- hcp Pb [P6₃/mmc]: r2SCAN DOS within ~0.2 eV of EF 0.551 states/eV per atom, mean Fermi velocity ⟨vF⟩ 10.95 10⁵ m/s
- L12 ZrIr3 [Pm-3m]: rev-vdW-DF2 DOS within ~0.2 eV of EF 0.710 states/eV per atom, mean Fermi velocity ⟨vF⟩ 5.021 10⁵ m/s
- CaSi, (100) film, about 11 Å thick: LDA DOS within ~0.2 eV of EF 0.550 states/eV per atom
- AgTh₂, film with its surfaces parallel to the (101) planes, approximately 9 Å thick, with Hg on the outermost Ag sites: r2SCAN DOS within ~0.2 eV of EF 1.285 states/eV per atom
- NiCoGeSi [Pmc2₁], (010) surface plane, 5.9 Å thick: PBE DOS within ~0.2 eV of EF 0.544 states/eV per atom
- Mo₃W₂Nb [Cmm2], (010) surface plane, 4.5 Å thick: PBE DOS within ~0.2 eV of EF 1.089 states/eV per atom
- AgAu₂, film with its surfaces parallel to the (0001) planes, approximately 14 Å thick, {111} in cubic notation, with nickel replacing the outermost gold: PBEsol DOS within ~0.2 eV of EF 1.300 states/eV per atom, electron spin polarization in an energy window around EF -74.11 %, largest single-site spin moment (m_max) 0.588 Bohr magnetons
- W₃Ge₂Si₄ [Fmm2], (100) surface plane, 6.9 Å thick: optB86b-vdW DOS within ~0.2 eV of EF 0.709 states/eV per atom
- alpha′-Ag3In [Pm-3m], (111) surface, 4.8 Å film: LDA (remark: doubtful) DOS within ~0.2 eV of EF 0.189 states/eV per atom
- Rh, film with its surfaces parallel to the (111) planes, approximately 11 Å thick, with Co on the outermost Rh sites: PBEsol (remark: doubtful) DOS within ~0.2 eV of EF 1.341 states/eV per atom
- NiSi [Pmmn], (100) surface plane, 8.8 Å thick: PBEsol DOS within ~0.2 eV of EF 0.388 states/eV per atom
- fcc Au: PBEsol DOS within ~0.2 eV of EF 0.283 states/eV per atom, mean Fermi velocity ⟨vF⟩ 13.37 10⁵ m/s